Computed values

bilayer of α-In2Se3-type Ga2Se3 (fourfold side down) in AbBcA BaAcB stacking, bottom-up stacking notation, uppercase anions by rev-vdW-DF2 (remark: not checked against measurements; rough, as the gap is nearly or fully closed) => electrostatic potential of the top vacuum region relative to the bottom one -1955.0 mV, ω_shear (rigid layers) 12.5 cm^-1, LB mode frequency (rigid-layer approximation) 22.8 cm^-1